Computed values

[r²SCAN+rVV10] GaS monolayer, free-standing, with one top-side S point vacancy and one Ir atom, binding site reached from above, in-plane periodic sheet, 63 atoms per cell excluding the adatom: energy of the highest occupied state referenced to the atom-side vacuum level = -6.38 eV, E_LUMO − E_vac (atom side) = -5.58 eV
[RPA+rSE@PBEsol//r²SCAN+rVV10] adsorbed TiCl4 on clean In0.5Ga0.5As(110), coverage 0.69 × 10¹⁴ cm⁻², molecular state (remark: not checked against measurements; the alloy is an ordered stand-in): adsorption energy, defined as E(adsorbate/surface) − E(surface) − E(free adsorbate) = -1.49 eV
[r²SCAN+rVV10//rev-vdW-DF2] CH2OH adsorbed on a (0001) ruthenium surface already carrying 1.3 ethylcyclopentadienyl ligands per square nanometer, cell cross-section 1.59 nm^2 (remark: the same calculation in rev-vdW-DF2 missed its lab check on clean surfaces; the clean surface's cell may differ in width): coverage-induced change in adsorption energy from the clean surface (positive if weaker) = 0.06 eV
[DD-r²SCAN] bixbyite In2O3, gallium-on-indium substitution (GaIn), In site type: 6 × O at mean 2.18 Å, spin polarization 1 μB at q = +1 and 0 μB at q = 0 (remark: the host also self-traps holes; from an extrapolated curve; such barriers missed their lab check, and real ones can be far lower): classical hole capture barrier at charge 0 from the configuration coordinate diagram = 0.01 eV, Marcus barrier for valence-band hole capture by the 0 charge state = 0.03 eV